DFT (r2SCAN) run on CaZn2Al2 (I4/mmm) finished: shear modulus = 43 GPa, Young's modulus = 106 GPa
DFT (PBEsol) run on Nb4CuSi (P4/mcc) finished: net magnetic moment = 0.00 μB per atom
hybrid DFT (HSE06) run on CsTbZnSe3 (Cmcm) (remark: 4f levels left out) finished: computed least direct gap = 3.06 eV, computed band gap with spin-orbit coupling = 2.88 eV
DFT (r2SCAN) run on β-LaSc3(BO3)4 (R32), (10-11) surface finished: semilocal electron affinity = 1.96 eV, semilocal ionisation energy = 6.87 eV
DFT (r2SCAN) run on Ni4Al3Si (R3) finished: shear modulus = 96 GPa, Young's modulus = 244 GPa
hybrid DFT (HSE06) run on bismuth tungsten oxide (Bi2WO6) (Aea2) finished: electronic permittivity = 5.17, lowest optical vibration at Γ = 51 cm⁻¹, highest vibration at Γ, with the longitudinal shift = 1007 cm⁻¹
the study of a defect (r²SCAN, against HSE06's band edges) run on 10H-SiC (P3m1), interstitial Ni finished: defect's formation energy in mid-gap, under the growth that favours it = 4.24 eV, interstitial's formation energy in mid-gap, from its element = 3.75 eV
hybrid DFT (HSE06) run on ordered Cd0.2Zn0.8Se (R3m) (remark: or more) finished: hole mass in HSE06, in the heaviest direction = 50 mₑ
r²SCAN+rVV10 run on Li2Ni3Sb2 (R3m) finished: energy of the cheapest swap of two unlike atoms = 0.23 eV
DFT (r2SCAN) run on Mn2VGe (F-43m) finished: largest atomic moment = 3.79 μB, magnetisation = 1.02 T, size of the spin polarisation at Fermi level = 100 %
DFT (r2SCAN) run on CuZn3InS5 (C2221) finished: electronic permittivity by r2SCAN = 6.31
r²SCAN+U run on inverse trirutile V2WO6, neutral W-site vacancy finished: change of the net moment by a vacancy = 2 μB